First-principles data

DFT-HSE06 run on 4H-SiC (P63mc), B on C's site next to Be on Si's site, in its lowest form at each charge (remark: not checked against measurements) finished: defect relaxation volume in charge state -2 at E_F = E_VBM = 4.1 Å³, relaxation volume ΔV_rel of the -2 charge state, Fermi energy at the conduction band edge = 3.4 Å³, strain derivative of the defect formation energy, dE_f/dε, for biaxial tension in the (001) plane, q = -2, E_F at the VBM = -25 meV/%, strain sensitivity of the defect formation energy under [100] uniaxial tensile stress, signed minimum over orientations (q = -2, Fermi level at VBM) = -39 meV/%, upper limit over orientations of the formation energy vs. tensile strain slope, uniaxial stress along [100], charge -2, Fermi energy at the valence band edge = 4 meV/%
DFT-r2SCAN run on low quartz (silicon dioxide), complex formed by silicon-site carbon and silicon-site aluminum, charge-state-specific ground-state geometry (remark: not checked against measurements) finished: defect relaxation volume in charge state +1 at E_F = E_VBM = 0.2 Å³, relaxation volume ΔV_rel of the +1 charge state, Fermi energy at the conduction band edge = 15.1 Å³
DFT-HSE06 run on HfO2 (Pca21), Si on Hf's site next to Ti on Hf's site, in its lowest form at each charge (remark: the spin is unsure; not checked against measurements) finished: defect relaxation volume in charge state -2 at E_F = E_VBM = 3.7 Å³, relaxation volume ΔV_rel of the -2 charge state, Fermi energy at the conduction band edge = 0.9 Å³, strain derivative of the defect formation energy, dE_f/dε, for biaxial tension in the (001) plane, q = -2, E_F at the VBM = -80 meV/%, rate of change of formation energy with axial tensile strain, stress applied along [100] only, charge -2, electron chemical potential at the valence band maximum = 17 meV/%
DD-r2SCAN run on monoclinic ZrO2 (P21/c), Al on Zr's site next to Ta on Zr's site, in its lowest form at each charge (remark: not checked against measurements) finished: defect relaxation volume for q = 0 = -8.7 Å³, formation energy sensitivity to equibiaxial tensile strain in the (001) plane for the defect with charge 0, ∂E_form/∂ε = 280 meV/%, strain derivative of the defect formation energy under uniaxial tension along [100], charge state 0 = 54 meV/%
DFT-r2SCAN run on C (Fd-3m), Mg on C's site next to N on C's site, in its lowest form at each charge finished: defect relaxation volume in charge state +1 at E_F = E_VBM = 10.1 Å³, relaxation volume ΔV_rel of the +1 charge state, Fermi energy at the conduction band edge = 10.9 Å³, strain derivative of the defect formation energy, dE_f/dε, for biaxial tension in the (001) plane, q = +1, E_F at the VBM = -506 meV/%, strain sensitivity of the defect formation energy under [110] uniaxial tensile stress, signed minimum over orientations (q = +1, Fermi level at VBM) = -277 meV/%, upper limit over orientations of the formation energy vs. tensile strain slope, uniaxial stress along [110], charge +1, Fermi energy at the valence band edge = -222 meV/%
DFT-HSE06 run on sapphire (aluminum oxide), complex formed by aluminum-site zirconium and aluminum-site calcium, charge-state-specific ground-state geometry (remark: not checked against measurements) finished: defect relaxation volume in charge state +1 at E_F = E_VBM = 23.3 Å³, relaxation volume ΔV_rel of the +1 charge state, Fermi energy at the conduction band edge = 31.5 Å³